DFT results

gaseous BMe(AsH3)⁺, doublet, cation of: (arsine)(methyl)boron by ωB97X-D3(BJ) -> zero-point energy E$_{ZP}$ 1.724 eV
gaseous SeEt2⁻, doublet, in loosely held pieces, anion of: diethylselenium by ωB97X-D3(BJ) (remark: the ion is at best metastable) -> zero-point energy E$_{ZP}$ 3.419 eV
gaseous ScCl3(CO), name: carbonyltrichloroscandium by ωB97X-D3(BJ) -> zero-point energy E$_{ZP}$ 0.298 eV, lowest normal-mode frequency (harmonic) 40 cm⁻¹, highest harmonic frequency ω$_{max}$ 2326 cm⁻¹
gaseous SiH(SH)⁻, doublet, anion of: hydrido(sulfanyl)silicon by ωB97X-D3(BJ) -> zero-point energy E$_{ZP}$ 0.424 eV